Compound, Space group, System, Functional, Remark, γ_surf [J/m^2]
SrMg2Rh, R3m, "(11-20) surface, 4.6 Å film", r2SCAN, -, 0.6
rhombohedral MgLa2MnO6, "R-3, no. 148", "(11-20) facet, 5.5 Å film", HSE06, -, 1.1
tetragonal Ti2MoAl, "P4/mmm, no. 123", "(110) facet, 9.1 Å film", r2SCAN, -, 2.3
rhombohedral bismuth(III) selenide, "R-3c, no. 167", "(0001) facet, 13.0 Å film", HSE06, -, 0.3
RuAl3, P42/mnm, "(001) surface, 9.8 Å film", LDA, doubtful: it includes the strain energy of another functional's geometry, 2.3
cubic Pd2P, "Fm-3m, no. 225", "(311) facet, 8.5 Å film", PET-OMAD-S (machine-learned potential), -, 1.3
tetragonal BaAu2ZnIn, "I-4m2, no. 119", "(100) facet, 6.7 Å film", vdW-DF-cx, doubtful: it includes the strain energy of another functional's geometry, 1.0
tetragonal ordered InP0.5As0.5, "P4/mmm, no. 123", "(110) facet, 5.6 Å film", PBEsol+D3(BJ), doubtful: it includes the strain energy of another functional's geometry, 0.8
orthorhombic TlSbO4, "Cmmm, no. 65", "(100) facet, 10.3 Å film", AM05, doubtful: it includes the strain energy of another functional's geometry, 1.5
ScAl2Si2, P-3m1, "(0001) surface, 12.3 Å film", r2SCAN, -, 1.0
Au6Cu5In, P2/m, "(001) surface, 13.3 Å film", PET-OMat-S (machine-learned potential), -, 1.0
Mg2LaAu4Zn, R-3m, "(11-20) surface, 4.5 Å film", r2SCAN, -, 0.9
monoclinic ordered Cd0.5Hg0.5Se, "Cm, no. 8", "(010) facet, 10.8 Å film", r2SCAN, -, 0.3
orthorhombic HfCo6Ga5, "Cmmm, no. 65", "(010) facet, 12.2 Å film", HSE06, doubtful: it includes the strain energy of another functional's geometry, 0.9
monoclinic Rb2CdSbH, "P21/m, no. 11", "(010) facet, 4.7 Å film", PET-OMat-S (machine-learned potential), -, 0.2
Ti4RuCoCu2, P4mm, "(110) surface, 8.6 Å film", r2SCAN, doubtful: it includes the strain energy of another functional's geometry, 2.0